MS-B86bl gives SrSnZr2O6 [R3] (at 8 GPa) (remark: doubtful) a harmonic average of the effective mass of holes over crystal directions of 3.373 mₑ.